DFT results

Ti5MoN6 (I4/mmm) was studied in vdW-DF-C09 (remark: doubtful: it includes the strain energy of another functional's geometry), where its formation energy per atom equals -1.1 eV/atom.

Within MACE-MPA-0 (machine-learned potential), Ac$_2$MgO$_4$ (I4/mmm) is found to have a formation energy per atom of -3.3 eV/atom.

Within MS-PBEl, a sheet of VTaCSe2 (P3m1) (1 layer) (remark: doubtful: it includes the strain energy of another functional's geometry) is found to have a formation energy per atom of -0.7 eV/atom.

Within PBEsol, ZrMoO5 (C2/c) is found to have a formation energy per atom of -2.5 eV/atom.

Within r2SCAN+rVV10+SOC, AgCaCuSi$_2$ (I$\bar{4}$m2) is found to have a formation energy per atom of -0.3 eV/atom.

Within HSE06, Co$_4$Ni$_2$Pd$_5$Pt (P1) (remark: doubtful: it includes the strain energy of another functional's geometry) is found to have a formation energy per atom of -0.2 eV/atom.

Within HSE06, AlCa$_3$Mg$_2$ (P4/mmm) (remark: doubtful: it includes the strain energy of another functional's geometry) is found to have a formation energy per atom of -0.1 eV/atom.

La2Ir2RhHg (C2/m) was studied in OFR2 (remark: doubtful: it includes the strain energy of another functional's geometry), where its formation energy per atom equals -0.5 eV/atom.